Computed values

compound & space group & case & theory & zero-phonon line (ZPL) for electron capture at q = 0 [eV] & lattice reorganization energy λ (e⁻ capture, initial q = 0) [eV] & average phonon energy for electron capture in charge state 0 [meV] & HR factor S, lower limit (e⁻ capture, charge state 0) & classical barrier height Eb for radiationless electron capture at defect charge 0 [eV] & Eem (radiative e⁻ capture, initial charge 0) [eV] \\
\hline
Sr3Al2P4 & C2/c, #15 & C(P), 8f lattice site located at 0.16, 0.08, 0.58 & r²SCAN with HSE06 band edges & 1.39 & 0.47 & 35 & 13.4 & 0.46 & 0.93 \\